DFT results

We ran HSE06 on the (010) face of K₂CuNbSe₄ (Fddd, #70) (10.0-Å-thick slab) and found that its surface energy is 0.21 J/m².
When the (100) surface of TiAu4 (I4/m) (9.7 Å film) is calculated with EAM (force field), the surface energy is 1.18 J/m².
When the (110) face of NbAu (P4/mmm, #123) (6.0-Å-thick slab) is calculated with r2SCAN, the surface energy is 1.92 J/m².
We ran HISS on the (10-11) surface of Ta6Mo (R-3) (8.2 Å film) (remark: doubtful: it includes the strain energy of another functional's geometry) and found that its surface energy is 3.22 J/m².
When the (0001) face of Fe₆Co (R-3m, #166) (5.7-Å-thick slab) is calculated with PET-OMat-S (machine-learned potential), the surface energy is 2.75 J/m².
We ran PET-OMat-S (machine-learned potential) on the (10-10) surface of Mg3Y3Zn2Al (P-62m) (6.6 Å film) and found that its surface energy is 1.08 J/m².
We ran HISS on the (100) face of ordered ZnSn₀.₅Si₀.₅As₂ (I-42m, #121) (11.4-Å-thick slab) (remark: doubtful: it includes the strain energy of another functional's geometry) and found that its surface energy is 0.92 J/m².
When the (11-20) face of La₂ZnVO₆ (R-3, #148) (8.4-Å-thick slab) is calculated with PET-OMat-S (machine-learned potential), the surface energy is 0.75 J/m².
We ran HSE06 on the (001) face of PdCuSn (I4/mmm, #139) (6.8-Å-thick slab) (remark: doubtful: it includes the strain energy of another functional's geometry) and found that its surface energy is 0.76 J/m².
When the (100) surface of EuPtGe3 (I4mm) (8.9 Å film) is calculated with HSE06 (remark: doubtful: it includes the strain energy of another functional's geometry), the surface energy is 0.81 J/m².
We ran r2SCAN on the (110) face of Li₄IrO₄ (I4/m, #87) (10.1-Å-thick slab) (remark: not the ground state; doubtful: two programs disagree under PBEsol) and found that its surface energy is 0.69 J/m².
When the (001) surface of MgY2 (Cmcm) (5.4 Å film) is calculated with PET-OMAD-S (machine-learned potential), the surface energy is 0.81 J/m².